Task: estimate the PBEsol on rescaled r2SCAN geometries result for Br bound to a monovacancy in molybdenum (Im-3m) (remark: not checked against measurements; the small cell strains the interstitial, raising its energy).
Answer: log₁₀(N_vac/N_host) for a trapped Br fraction of 0.5 at T = 100 °C -112.9, log₁₀(N_vac/N_host) for a trapped Br fraction of 0.5 at T = 400 °C -62.7 and log₁₀(N_vac/N_host) for a trapped Br fraction of 0.5 at T = 800 °C -39.4

Task: estimate the r²SCAN result for bromine trapped by the aluminum vacancy in nickel monoaluminide (Pm-3m) (remark: not checked against measurements; the small cell strains the interstitial, raising its energy; the lone vacancy reconstructs, with one Ni atom moved from its own site to a site of Al).
Answer: log₁₀(N_vac/N_host) for a trapped Br fraction of 0.5 at T = 100 °C -74.6, log₁₀(N_vac/N_host) for a trapped Br fraction of 0.5 at T = 400 °C -41.1 and log₁₀(N_vac/N_host) for a trapped Br fraction of 0.5 at T = 800 °C -25.6